First-principles data

According to PBEsol on HSE06 geometries, a nearest-neighbor Cd<sub>Ga</sub>–Si<sub>Ga</sub> pair in wurtzite gallium mononitride (charge +1, spin 1/2, about C1 symmetry, nucleus: Ga with 4 N at 1.92 to 1.99 Å, 1.95 Å from the atom with the most spin) has a C<sub>Q</sub>(⁶⁹Ga) of -14.1 MHz and a local spin population from Voronoi analysis of 0.000 electrons.